DFT results

Q: What does one-shot HSE06 on r2SCAN+rVV10 orbitals and geometries give for a free-standing (110) film of 6 cation layers cut from non-polar orthorhombic (Pbcn) HfO2 (indexed on a 4.9 × 5.7 × 5.2 Å cell, bare) (remark: not checked against measurements)?
A: The E$_{surf}$ (mean of both faces) is 1.48 J m-2, the E − E(bulk monoclinic P21/c) is 366.0 meV per cation and the bulk energy of the parent phase with respect to monoclinic P21/c bulk is 65.4 meV per cation.

Q: What does r2SCAN+rVV10 give for an m-ZrO$_{2}$ (111) slab in vacuum (P21/c, 5 cation layers) (surface substitution 3 O → 2 N, coverage 1 per 49 Å² on each side) (remark: not checked against measurements)?
A: The E$_{surf}$ (mean of both faces, relative to the crystal and free NH3 and H2O at 0 K) is 3.25 J m-2, the E$_{form}$ referenced to monoclinic P21/c bulk and free molecular NH$_{3}$ and H$_{2}$O at 0 K is 1001.9 meV per cation, the reaction energy per 3 O replaced by 2 N in the bare film, consuming NH$_{3}$ and releasing H$_{2}$O (negative if favorable) is 5.195 eV, the absolute vacuum-level difference between the two surfaces is 0.00 eV and the change in ionization potential relative to the bare film (from the bulk VBM, averaged over both surfaces) is -0.61 eV.